At the hybrid DFT (HSE06) level, a neutral N vacancy (V(N)) in tetragonal SnYMg2N [P4/mmm] (30 atoms/cell) shows a mean density of states in a window of roughly ±0.4 eV centred on EF of 0.160 states/eV per atom.

According to hybrid DFT (HSE06), trigonal CrLiRb2I6 (10-10) [P-3m1] (13.6 Å thick film) has a surface energy γ of 0.1 J/m2.

When GaAs0.5Sb0.5 (alloy, F-43m) is measured, the band gap is 0.81 eV. According to HISS, orthorhombic ordered GaAs0.5Sb0.5 [Pmn2_1] has a calculated energy band gap of 0.9 eV.

At the DFT (r2SCAN) level, Mg3S2Te [Cm] shows a calculated energy band gap of 2.7 eV.